DFT results

Q: What does optB88-vdW//rev-vdW-DF2 give for the reaction NH3* → NH2* + H* on Mo(321) precovered with 9.0 C per nm² (1.11 nm² cell) (remark: not checked against measurements; the surface itself rearranges; the layer rearranges into a higher form than its reference, and a lower one may exist; the search may have missed a lower arrangement of the layer; may include a further rebuilding of the surface)?
A: The reaction energy (each species adsorbed separately) is -0.54 eV.